First-principles data

r²SCAN+rVV10 shifted to the HSE06 gap run on Cs3K2AgBi2 (space group R-3m) finished: n_⊥c (λ = 589 nm) = 3.49, refractive index at 589 nm for light polarized along c = 4.56
r²SCAN+U shifted to the HSE06 gap run on Ba2LaMoO6 (space group P2_1/c, no. 14) finished: index of refraction at 589 nm for light polarized perpendicular to the ab-plane = 1.65, refractive index for 589 nm light polarised parallel to the b-axis = 1.94, n_a(589 nm) = 1.96
r²SCAN shifted to the HSE06 gap+SOC run on C8H22I4N2Pb (space group P21/c) finished: refractive index n at 589 nm for polarisation normal to (100) = 2.08, refractive index for 589 nm light polarised parallel to the b-axis = 2.23, refractive index at 589 nm for light polarized along c = 2.25
r²SCAN shifted to the HSE06 gap run on FeGeOSe (space group Pca2_1, no. 29) finished: n_a(589 nm) = 2.78, refractive index for 589 nm light polarised parallel to the b-axis = 2.62, refractive index at 589 nm for light polarized along c = 3.05
r²SCAN+rVV10 shifted to the HSE06 gap run on Na3Sr2PaSe6 (space group C2/m) finished: refractive index (589 nm, nearly ⊥ ab plane) = 2.35, refractive index for 589 nm light polarised parallel to the b-axis = 2.40, n (λ = 589 nm, E at 4° to a) = 2.41
r²SCAN shifted to the HSE06 gap run on Na4U3ZrN8 (space group R-3m) finished: n_⊥c (λ = 589 nm) = 2.87, refractive index at 589 nm for light polarized along c = 2.22
r²SCAN shifted to the HSE06 gap run on Bi4Cu3V2O14 (space group P-1, no. 2) finished: refractive index at 589 nm in a direction 21° from the b axis = 2.16, principal index of refraction at λ = 589 nm with vibration direction 29° from c = 2.24, n (λ = 589 nm, E at 18° to a) = 2.32
r²SCAN+U shifted to the HSE06 gap run on CsCeNb2O7 (space group P4/mmm, no. 123) finished: n_⊥c (λ = 589 nm) = 2.08, refractive index at 589 nm for light polarized along c = 2.20
r²SCAN+rVV10 shifted to the HSE06 gap run on CsTlHgCl4 (space group P2_1/m, no. 11) finished: refractive index for 589 nm light polarised parallel to the b-axis = 1.89, n (λ = 589 nm, E nearly ⊥ bc) = 1.92, principal index of refraction at λ = 589 nm with vibration direction 3° from c = 2.01
r²SCAN+rVV10 shifted to the HSE06 gap run on C9H7BrCuN3O2 (space group P-1, no. 2) finished: n (λ = 589 nm, E at 31° to a) = 1.71, refractive index at 589 nm in a direction 35° from the b axis = 1.98, principal index of refraction at λ = 589 nm with vibration direction 37° from c = 2.40
r²SCAN shifted to the HSE06 gap run on RbAg2AsO4 (space group I-42m, no. 121) finished: n_⊥c (λ = 589 nm) = 1.94, refractive index at 589 nm for light polarized along c = 1.90
r²SCAN+rVV10 shifted to the HSE06 gap run on KHg2AlBr4 (space group P1, no. 1) finished: RI at 589 nm (⊥ ac plane) = 1.97, principal index of refraction at λ = 589 nm with vibration direction 26° from c = 2.02, n_a(589 nm) = 2.79
r²SCAN shifted to the HSE06 gap run on TlCr2PaO8 (space group C2/m) finished: refractive index for 589 nm light polarised parallel to the b-axis = 2.16, principal index of refraction at λ = 589 nm with vibration direction 46° from c = 2.17, n (λ = 589 nm, E at 44° to a) = 2.28
r²SCAN+rVV10 shifted to the HSE06 gap run on C9H12ClN3O4 (space group P-1) finished: refractive index at 589 nm in a direction 38° from the b axis = 1.55, principal index of refraction at λ = 589 nm with vibration direction 35° from c = 1.95, n (λ = 589 nm, E at 45° to a) = 2.20
r²SCAN+rVV10 shifted to the HSE06 gap run on Tl2Ag2ThS4 (space group C2/m, no. 12) finished: refractive index for 589 nm light polarised parallel to the b-axis = 2.99, principal index of refraction at λ = 589 nm with vibration direction 27° from c = 3.01, n (λ = 589 nm, E at 49° to a) = 3.07
r²SCAN shifted to the HSE06 gap run on Li3RhO4 (space group C2/m, no. 12) finished: n (λ = 589 nm, E at 28° to a) = 2.71, refractive index for 589 nm light polarised parallel to the b-axis = 2.79, principal index of refraction at λ = 589 nm with vibration direction 41° from c = 4.03
r²SCAN+rVV10 shifted to the HSE06 gap run on C8H7CdFO6 (space group P-1) finished: n (λ = 589 nm, E at 22° to a) = 1.61, refractive index at 589 nm in a direction 37° from the b axis = 1.83, principal index of refraction at λ = 589 nm with vibration direction 27° from c = 1.86
r²SCAN+rVV10 shifted to the HSE06 gap run on C16H14INO (space group P2_1, no. 4) finished: n (λ = 589 nm, E at 46° to a) = 1.69, refractive index for 589 nm light polarised parallel to the b-axis = 1.82, principal index of refraction at λ = 589 nm with vibration direction 39° from c = 2.08
r²SCAN shifted to the HSE06 gap run on Fr2LiAsO4 (space group Cmc2_1, no. 36) finished: n_a(589 nm) = 1.74, refractive index for 589 nm light polarised parallel to the b-axis = 1.73, refractive index at 589 nm for light polarized along c = 1.73
r²SCAN+rVV10 shifted to the HSE06 gap run on KBaI3 (space group Cmcm, no. 63) finished: n_a(589 nm) = 1.88, refractive index for 589 nm light polarised parallel to the b-axis = 1.88, refractive index at 589 nm for light polarized along c = 1.87
r²SCAN+U shifted to the HSE06 gap run on BiNiCrO5 (space group P-1, no. 2) finished: refractive index at 589 nm in a direction 19° from the b axis = 2.44, n (λ = 589 nm, E nearly ⊥ bc) = 2.48, principal index of refraction at λ = 589 nm with vibration direction 5° from c = 2.83
r²SCAN shifted to the HSE06 gap run on TlAg2AsO4 (space group I-42m, no. 121) finished: n_⊥c (λ = 589 nm) = 2.19, refractive index at 589 nm for light polarized along c = 2.15
r²SCAN shifted to the HSE06 gap run on CsScF4 (space group Pmmn) finished: n_a(589 nm) = 1.49, refractive index for 589 nm light polarised parallel to the b-axis = 1.49, refractive index at 589 nm for light polarized along c = 1.52
r²SCAN shifted to the HSE06 gap run on SrCa3N2Br2 (space group Pm, no. 6) finished: n_a(589 nm) = 2.17, refractive index for 589 nm light polarised parallel to the b-axis = 2.17, index of refraction at 589 nm for light polarized perpendicular to the ab-plane = 2.20